Simulation summary

crystal, space group, method, result
LiTl3Te2Se6, #12, r2SCAN+rVV10 shifted to the HSE06 gap, long-wavelength index of refraction 5.08; high-frequency dielectric constant 25.8; refractive index at 589 nm 4.83; optical anisotropy Δn in the long-wavelength limit 0.578; birefringence at 589 nm 0.793; direct absorption edge (α = 1 μm⁻¹) 0.66 eV
RbCuBr6 (rubidium copper bromide), #2, r2SCAN+rVV10, ΔE(VB1–VB2) 0.12 eV
Ga2TeSeS, #9, r2SCAN+rVV10, 44 component of the elastic stiffness tensor in Voigt notation 19.1 GPa; 55 component of the elastic stiffness tensor in Voigt notation 18.9 GPa; 66 component of the elastic stiffness tensor in Voigt notation 19.3 GPa; 15 component of the elastic stiffness tensor in Voigt notation -3.0 GPa; 25 component of the elastic stiffness tensor in Voigt notation 0.1 GPa; 35 component of the elastic stiffness tensor in Voigt notation -3.9 GPa
SrCaZnSn intermetallic, #216, r²SCAN, perceptual lightness L* 78; a* coordinate in CIELAB color space 8; CIE b* -5; metric chroma C*ab 9
C9H11ClN4, #2, r2SCAN+rVV10, 45 component of the elastic stiffness tensor in Voigt notation -0.1 GPa; 46 component of the elastic stiffness tensor in Voigt notation -0.9 GPa; 56 component of the elastic stiffness tensor in Voigt notation -0.2 GPa
La3Y3Si4 (lanthanum yttrium silicide), #38, r²SCAN, density of states at the Fermi energy 0.70 per eV per atom
Cs2Ag2TiTe4 (cesium silver titanium telluride), #21, r2SCAN+rVV10, formation energy per atom -0.87 eV per atom
SnBiAsS, Pmm2, r2SCAN+rVV10, C_abs/V of a small sphere in water (400–700 nm) 9.5 μm²/μm³; C_abs/V of a small sphere in water (700–1350 nm) 2.3 μm²/μm³
RbAgCuCl5, C2/c, r2SCAN+U+rVV10, atomic volume 25.9 A^3/atom
KPbCuCl6 (potassium lead copper chloride), #5, r2SCAN+rVV10, atomic volume 28.4 A^3/atom
Ni2GaP (nickel gallium phosphide), #14, r²SCAN, interband imaginary permittivity ε″ at 3 eV 14; interband imaginary permittivity ε″ at 5 eV 12
Sc7Al3 intermetallic, #71, r²SCAN, log-log slope of magnetic moment versus volume 0.90; B 69.9 GPa
MgPd3Au12, P4/mmm, r²SCAN, atomic volume 16.9 A^3/atom
Mg2NiSn2 intermetallic, #141, r²SCAN, interband imaginary permittivity ε″ at 0.5 eV 115; interband imaginary permittivity ε″ at 0.75 eV 70; interband imaginary permittivity ε″ at 1 eV 38; interband imaginary permittivity ε″ at 1.25 eV 27; interband imaginary permittivity ε″ at 1.5 eV 17; interband imaginary permittivity ε″ at 2 eV 13
C18H22I2N2O7, #5, r2SCAN+rVV10 shifted to the HSE06 gap, long-wavelength index of refraction 1.76; high-frequency dielectric constant 3.09; refractive index at 589 nm 1.80; optical anisotropy Δn in the long-wavelength limit 0.106; birefringence at 589 nm 0.120; reciprocal dispersive power 26
Sr2ZrNbO6 (strontium zirconium niobium oxide), #225, r²SCAN, perceptual lightness L* 25; a* coordinate in CIELAB color space -10; CIE b* -12; metric chroma C*ab 16
Li2PtH4 (lithium platinum hydride), #139, r2SCAN shifted to the HSE06 gap, direct absorption edge (α = 1 μm⁻¹) 3.30 eV; calculated E_onset − Eg 0.32 eV; direct absorption edge (α = 10 μm⁻¹) 3.67 eV; direct optical absorption coefficient α at λ = 589 nm 0.00 per μm; theoretical maximum power conversion efficiency of a 0.5 μm thick solar cell from direct absorption 2.0 %
RbAuBr3 (rubidium gold bromide), #12, r2SCAN+rVV10, nearest-neighbour Au–Br distance 2.44 angstrom; nearest-neighbour Rb–Br distance 3.47 angstrom
NiPtBi4 intermetallic, #14, r2SCAN+rVV10, N_3d(EF) of Ni in states/(eV·Ni atom) 0.29; N_5d(EF) of Pt in states/(eV·Pt atom) 0.13; N_6s(EF) of Bi in states/(eV·Bi atom) 0.029; N_6p(EF) of Bi in states/(eV·Bi atom) 0.33
CsAuAl2Br8 (cesium gold aluminum bromide), #148, r2SCAN+rVV10, n-type DOS effective mass 0.54 m₀; NC (300 K) 9.9e+18 per cm³; E_CB2 − E_CB1 2.04 eV; mh* 4.6 m₀; density of states effective mass of holes 8.0 m₀; effective density of states at the valence band edge at 300 K 5.6e+20 per cm³
AgCu2F5 (silver copper fluoride), #63, r²SCAN, log-log slope of magnetic moment versus volume 0.14; B 39.1 GPa
Ca2Pd6SiP, #59, r²SCAN, mean Ca Bader volume 13.9 Å^3; mean Pd Bader volume 21.6 Å^3; mean Si Bader volume 13.6 Å^3; mean P Bader volume 15.3 Å^3
BaLa5In6 intermetallic, #10, r²SCAN, reflectance at a wavelength of 450 nm 56 %; reflectance at a wavelength of 550 nm 60 %; reflectance at a wavelength of 633 nm 60 %; reflectance at a wavelength of 650 nm 59 %
ZrPdPtZn intermetallic, #119, r²SCAN, mean imaginary part of the interband dielectric function from 800 to 2500 nm 36
double perovskite Ba2MnReO6, -, r2SCAN+U, interband imaginary permittivity ε″ at 3 eV 0.34; interband imaginary permittivity ε″ at 5 eV 1.7
Sc2Fe9Ga8, R-3m, r²SCAN, atomic volume 14.2 A^3/atom
Na2CeCl5 (sodium cerium chloride), #63, r2SCAN+U, VB1–VB2 splitting in the spin channel of the VBM 0.00 eV; magnitude of the VBM offset between spin channels 1.69 eV
Cs2RbMgF6 (cesium rubidium magnesium fluoride), #225, r²SCAN, net magnetization 0.00 Bohr magnetons per atom
PdPt2Ge4, C2/m, r²SCAN, "number of electrons in occupied 4p states per Ge atom 2.6; germanium 4p band centre (filled states only, Fermi level at zero) -3.96 eV"
MnCoPdAl intermetallic, #216, r²SCAN, saturation magnetization 1.12 T; P(EF) 59 %
Ti3Pd4Al intermetallic, #51, r²SCAN, nearest-neighbour Ti–Pd distance 2.70 angstrom; nearest-neighbour Pd–Al distance 2.73 angstrom
K2HgIn2I6, P-1, r2SCAN+rVV10, principal EFG component Vzz at the K site 0.96 ×10²¹ V/m²; asymmetry parameter η of the K EFG tensor 0.34; magnitude of CQ(K) 1.40 MHz; highest K NQR frequency 0.713 MHz; principal EFG component Vzz at the In site -16.0 ×10²¹ V/m²; asymmetry parameter η of the In EFG tensor 0.20